First-principles data

Calculations on TiGe₂O₆ (space group C222) with PBEsol (remark: doubtful: the cell and its end members may not have kept one structure) yield an energy relative to the composition-weighted average of TiO₂ and GeO₂ in their P6222 forms of -19.17 meV per atom.